Calculated properties

crystal  system  theory  remark  ¹⁷O quadrupole coupling constant (C_Q) [MHz]
amorphous mixed oxide of indium, gallium and zinc in the atomic proportions 1:1:4  O atom (bonded to 1 In and 2 Zn at 1.97 to 2.05 Å), defect-free, quenched sample 1  HSE06 on r²SCAN geometries  such values missed their lab check; a learned potential made the glass  6.34